Ni5AuSn6 (R-3), pressurized to 4 GPa; PET-OMat-S (machine-learned potential) (remark: without LO-TO splitting); ω_max(Γ) 264 cm^-1
SrAu2Cd (R-3m), same cell size and shape as SrAu2In; r2SCAN meta-GGA; average nearest-neighbor distance ⟨d_NN⟩ 2.938 Å; mean Cd-site bond distance (CN = 6) 2.831 Å
Mn2Fe4Al3Sn3 (Imm2); DFT (PBEsol); average volume per atom 16.1 Å³/atom
Tl2BaSn2Te4 (C2/m); DFT (PBEsol); average volume per atom 34.5 Å³/atom